With PBEsol, we obtain for AlGa3P4 (space group P-43m) a volume per atom of 20.2 Å^3/atom.